Calculated properties

Crystal; Space group; System; Theory; Energy relative to the C2/m order with 25% unlike pairs [meV/atom]
monoclinic TiGeO4; C2/m; C2/m ordering, 75% unlike pairs; MACE-MPA-0 (machine-learned potential); 3.273